Simulation summary

When NpScS3 (No. 63) is calculated with DFT (r2SCAN), the net magnetic moment is 0.00 μB/atom.
We ran DFT (r2SCAN) on the 99Ru Mössbauer spectrum of Ca4Mn3RuSi4 (P-4m2) and found that its isomer shift against Ru metal (Ru) is -0.28 mm/s, its quadrupole coupling (Ru) is 0.16 mm/s, its field gradient Vzz (Ru) is 2.03 ×10²¹ V/m² and its field gradient's asymmetry (Ru) is 0.00.
When SnPa2CoO8 (No. 65) is calculated with r2SCAN+U, the mean electron effective mass is 11.00 m_e.
We ran DFT (r2SCAN) on AlCo4Fe3 (No. 123) and found that its unscreened plasma energy of free electrons is 5.71 eV, its least unscreened plasma energy over polarisations is 5.62 eV, its lowest plasmon is 17.09 eV, its sunlight absorbed by an opaque piece is 40 %, its daylight through a 10 nm film is 19 % and its width of hyperbolic range is 0.00 eV.